Calculated properties

[B2GP-PLYP-D3(BJ)//ωB97X-D3(BJ)] gas-phase electron-impact dissociative ionization e + CFBrI → CFBr⁺ + I + 2e (remark: not checked against measurements): thermochemical threshold energy at 0 K = 11.08 eV
[CCSD(T)//ωB97X-D3(BJ)] dissociative electron ionisation of an isolated SiFClBrI molecule giving neutral SiClBrI, F⁺ and 2 outgoing electrons (remark: not checked against measurements): thermochemical threshold energy at 0 K = 23.75 eV
[ωB97M-V//ωB97X-D3(BJ)] gas-phase dissociative ionization e⁻ + SnH2(NCMe) → SnH2 + MeCN⁺ + 2 e⁻, NCMe: acetonitrile (remark: not checked against measurements): thermochemical threshold energy at 0 K = 12.45 eV
[B2GP-PLYP-D3(BJ)//ωB97X-D3(BJ)] the gas-phase ion-pair formation e⁻ + Hf(NMe2)(OEt) → Hf(NMe2)⁺ + OEt⁻ + e⁻ (remark: not checked against measurements): thermochemical threshold energy at 0 K = 9.47 eV